With r2SCAN-D4/SMD//B3LYP-D4, we obtain for neutral Si–O bond hydrolysis in SiF$_{3}$–OSi(OH)$_{2}$F (SiO$_{2}$ cluster model) in water (in neat water with 3 additional explicit waters, associative route) (remark: this method missed its lab check; in ωB97M-V/SMD it lies below a neighboring minimum, so is no barrier from that side) a Gibbs energy of the third transition state relative to the separated reactants (H transfer, 25 °C) of 10.1 kJ/mol. Calculations on Si-Si bond cleavage in SiF$_{3}$-Si(SiH$_{3}$)$_{3}$ (a cluster model of silicon) by OH⁻ in aqueous solution (extra explicit waters: 3, etchant: 1 M, mechanism: associative) with LC-ωPBE-D3(BJ)/SMD//B3LYP-D4 (remark: this method missed its lab check; in ωB97M-V/SMD it lies below a neighboring minimum, so is no barrier from that side) yield a Gibbs energy of the third transition state relative to the separated reactants (H transfer, 25 °C) of -23.4 kJ/mol. With LC-ωPBE-D3(BJ)/SMD//B3LYP-D4, we obtain for the aqueous cleavage of the Si-Si bond of SiH2(OH)-SiH2PH2 (a cluster model of phosphorus-doped silicon) by HF2⁻ (extra explicit waters: 3, etchant: 1 M, mechanism: associative) (remark: this method missed its lab check; in ωB97M-V/SMD it lies below a neighboring minimum, so is no barrier from that side) a Gibbs energy of the third transition state relative to the separated reactants (3 H transfers, 25 °C) of 66.9 kJ/mol. With PBE0-D3(BJ)/SMD//B3LYP-D4, we obtain for NH$_{4}$⁺-assisted Si–O cleavage by aqueous HF$_{2}$⁻ in the Si(OH)F$_{2}$-OSi(OH)$_{3}$ model of SiO$_{2}$ (microsolvated by 3 additional H2O, c(preassociated etchant) = 1 mol/L, associative path) (remark: this method missed its lab check; in ωB97M-V/SMD it lies below a neighboring minimum, so is no barrier from that side) a Gibbs energy of the third transition state relative to the separated reactants (H transfer, 25 °C) of 2.8 kJ/mol. With PBE0-D3(BJ)/SMD//B3LYP-D4, we obtain for acetic acid-induced Ga–As scission in Ga(OH)$_{2}$(H$_{2}$O)-AsH$_{2}$ (a cluster mimicking GaAs) in aqueous medium (extra explicit waters: 3, etchant: 1 M, path: new group binds to the metal first) (remark: this method missed its lab check; in ωB97M-V/SMD it lies below a neighboring minimum, so is no barrier from that side; includes the metal's uptake of water; the metal may hold too few waters) a Gibbs energy of the third transition state relative to the separated reactants (Ga-As breaks, 25 °C) of 10.6 kJ/mol. Calculations on the aqueous cleavage of the Si-N bond of Si(OSiH3)(NH2)2-NHSiH3 (a cluster model of silicon oxynitride) by OH⁻ (3 further explicit waters, etchant at 1 mol/L, associative path) with LC-ωPBE-D3(BJ)/SMD//B3LYP-D4 (remark: this method missed its lab check; in ωB97M-V/SMD it lies below a neighboring minimum, so is no barrier from that side) yield a Gibbs energy of the third transition state relative to the separated reactants (Si-N breaks, 25 °C) of 53.0 kJ/mol. With LC-ωPBE-D3(BJ)/SMD//B3LYP-D4, we obtain for the wet-etch step in which H$_{2}$SO$_{4}$ in water breaks the Ta-O bond of the Ta$_{2}$O$_{5}$ cluster model TaO(OH)$_{2}$-OTaO(OH)$_{2}$ (pathway with the new ligand coordinating to the metal first, 3 additional explicit waters, preformed etchant complex at 1 mol/L) (remark: this method missed its lab check; in ωB97M-V/SMD it lies below a neighboring minimum, so is no barrier from that side; includes the metal's uptake of water; the metal may hold too few waters; forms with a further bridge, which can be much lower, were left out) a Gibbs energy of the third transition state relative to the separated reactants (H transfer, 25 °C) of -92.6 kJ/mol. With ωB97M-V/SMD//B3LYP-D4, we obtain for aqueous Si-N bond rupture in the Si(NHSiH$_{3}$)(OSiH$_{3}$)(OH)-NHSiH$_{3}$ cluster model of Si oxynitride with HF$_{2}$⁻ as the etching species (extra explicit waters: 3, etchant: 1 M, mechanism: associative) (remark: this method missed its lab check) a Gibbs energy of the third transition state relative to the separated reactants (Si-N breaks, 25 °C) of 7.2 kJ/mol and a Gibbs energy of the product complex relative to the separated reactants (25 °C) of -34.1 kJ/mol. With ωB97M-V/SMD//B3LYP-D4, we obtain for the aqueous cleavage of the Si-O bond of Si(CH=CH2)(OH)2-OSiH3 (a cluster model of a low-k film or a silane's monolayer) by H3PO4 (extra explicit waters: 3, etchant: 1 M, mechanism: associative) (remark: this method missed its lab check; in ωB97M-V/SMD it lies below a neighboring minimum, so is no barrier from that side) a Gibbs energy of the third transition state relative to the separated reactants (Si-O breaks, 25 °C) of 64.9 kJ/mol. Calculations on the aqueous cleavage of the Ti-N bond of Ti(OH)3-NHTi(OH)3 (a cluster model of the oxidised surface of a nitride of Ti) by two HF (pathway with the new ligand coordinating to the metal first, 3 additional explicit waters, preformed etchant complex at 1 mol/L) with LC-ωPBE-D3(BJ)/SMD//B3LYP-D4 (remark: this method missed its lab check; no saddle was found, so a constrained structure stands in for it; includes the metal's uptake of water; the metal may hold too few waters; forms with a further bridge, which can be much lower, were left out) yield a Gibbs energy of the third transition state relative to the separated reactants (Ti-N breaks, 25 °C) of -49.7 kJ/mol. With r2SCAN-D4/SMD//B3LYP-D4, we obtain for the aqueous cleavage of the Si-H bond of SiH(SiH3)2-H (a cluster model of silicon) by OH⁻ with N(CH3)4⁺ (microsolvated by 3 additional H2O, c(preassociated etchant) = 1 mol/L, associative path) (remark: this method missed its lab check; in ωB97M-V/SMD it lies below a neighboring minimum, so is no barrier from that side) a Gibbs energy of the third transition state relative to the separated reactants (H transfer, 25 °C) of 41.3 kJ/mol. With ωB97M-V/SMD//B3LYP-D4, we obtain for the breaking of the Si-N bond by HF$_{2}$⁻(aq) in SiN_x modeled as the cluster Si(NH$_{2}$)(OH)$_{2}$-N(SiH$_{3}$)$_{2}$ (extra explicit waters: 3, etchant: 1 M, mechanism: associative) (remark: this method missed its lab check; in ωB97M-V/SMD it lies below a neighboring minimum, so is no barrier from that side) a Gibbs energy of the third transition state relative to the separated reactants (H transfer, 25 °C) of 29.1 kJ/mol.